Calculated properties

r²SCAN+rVV10 predicts that an In2 Te4 Zn1(100) slab (space group I-4, tetragonal) (terminated by Te over Te and ZnIn2, from the bulk band edges) has an IP of 5.83 eV.